| Crystal | Space group | System | Method | Remark | Result |
|---|---|---|---|---|---|
| FeCo6Ni2 | - | (001) film, about 10 Å thick (on the ordered crystal's own axes), with Pt for the outermost Co | MS-PBEl | - | density of states N(E) averaged over approximately E<sub>F</sub> ± 0.2 eV 0.854 states/eV per atom; spin polarization near the Fermi level -49.75 %; maximum site-projected spin moment 2.888 μ_B |
| orthorhombic Pd<sub>8</sub>Ga<sub>2</sub>Ge | #71 | - | PBEsol | - | enthalpy of formation -0.5 eV per atom |
| tetragonal KNaCdSnS<sub>4</sub> | #82 | Au on the Cd site, 1-in-4 replacement | r2SCAN | - | total magnetic moment per cell 1 μ_B; maximum site-projected spin moment 0.315 μ_B |
| monoclinic Y<sub>3</sub>Ge<sub>2</sub>Si<sub>2</sub> | #12 | (0 0 1) face, slab thickness = 6.7 Å | HSEsol | doubtful: it includes the strain energy of another functional's geometry | surface energy per unit area 1.2 J/m^2 |
| CdAl2Te4 | P-42m | neutral Al-on-Cd antisite, 28-atom cell | r2SCAN | - | average outward relaxation of the first-neighbor shell around the defect -0.148 angstrom; maximum change in position of a host atom 0.150 angstrom |
| tetragonal Sr<sub>2</sub>AgGa | #123 | neutral Ga vacancy, 32-atom supercell, elemental reference states | PBEsol | - | defect formation enthalpy ΔH<sub>f</sub> 0.7 eV |
| KMnCl3 | I4/mcm | neutral Mn vacancy, 30-atom cell, from the pure elements | LDA | doubtful: it includes the strain energy of another functional's geometry | defect formation enthalpy ΔH<sub>f</sub> 1.2 eV |
| ringwoodite (magnesium orthosilicate) | - | Hf on the Mg site, 1-in-8 replacement | PBEsol | - | ΔE<sub>sub</sub> 2.9 eV |